crystal; space group; method; remark; energy relative to the R-3m ordering with 33% unlike pairs [meV atom⁻¹]
InSbSeTe2; R3m; vdW-DF2; doubtful: it includes the strain energy of another functional's geometry; -0.874